Computed values

1. elemental silicon (Si), substitutional zinc neighboring a fluorine interstitial (Zn$_{Si}$–F$_{i}$), charge 0, spin 1/2, about Cs symmetry, nucleus: Si with 4 Si at 2.36 Å, 3.7 Å from the atom with the most spin, mean of 2 alike: HSE06 (remark: the isotropic part lacks core polarization) principal ²⁹Si hyperfine value (smallest in size) -9.64 MHz, principal ²⁹Si hyperfine value (middle in size) -10.2 MHz, principal ²⁹Si hyperfine value (largest in size) -21.6 MHz